crystal	symmetry	method	remark	excess enthalpy over a mechanical mixture of Fm-3m NaCl and Fm-3m CsCl [meV atom⁻¹]
CsNa3Cl4	Pm-3m	PBEsol	doubtful: the cell and its end members may not have kept one structure	159.1